First-principles data

AMSET (on r2SCAN's bands) gives In2CdS4 (space group Fd-3m) (wavelength: 355, thickness: 2000, diameter: 50, bias: 3, gap: HSE06, bands: semilocal) a mobility of electrons in the photodiode of 323.2 cm²/(V s) and a mobility of holes in the photodiode of 9.0 cm²/(V s). r2SCAN meta-GGA predicts that TaAlC2 (space group I-42d) has a bulk modulus of 178 GPa. r2SCAN+U predicts that Ni2Ba3O6 (space group R-3c) (remark: the magnetic order is undecided) has a largest atomic moment of 1.69 μB, a magnetisation of 0.15 T and a lead of parallel spins over the best other order of 0.0 meV per magnetic atom. r2SCAN meta-GGA gives PdLi2Si (space group P42/mmc) a resistivity at 300 K of a square wire 8 nm wide in r2SCAN, with any correction for spin-orbit coupling of 33.5 μΩ cm, a Drude lifetime of the electrons at 300 K in r2SCAN, with any correction for spin-orbit coupling of 19.4 fs, a phonon-limited resistivity at 77 K by Ziman's formula in r2SCAN, with any correction for spin-orbit coupling of 1.45 μΩ cm, a plasma energy in r2SCAN, with any correction for spin-orbit coupling of 4.57 eV, a rise of the phonon-limited resistivity with temperature at 300 K in r2SCAN, with any correction for spin-orbit coupling of 0.397 % per K and a ratio of the highest to the lowest resistivity by direction in r2SCAN, with any correction for spin-orbit coupling of 1.05. r2SCAN+U gives La4Ni2ZrTiO12 (space group P-1) a density of 6.56 g/cm³ and an energy above competing phases of 19 meV/atom. r2SCAN+U gives CrPdLiO4 (space group P2/m) a density of 5.17 g/cm³ and an energy above competing phases of 71 meV/atom. r2SCAN+rVV10 gives a (0001)-oriented surface of HfSeS (space group R3m) a surface energy of 0.14 J/m2. r2SCAN+rVV10 gives TlKCs2F6 (space group Fm-3m) an energy of formation of -2.73 eV/atom.